First-principles data

PdPt4Ni3 (No. 99) by DFT (PBEsol) -> net magnetic moment 0.44 μB per atom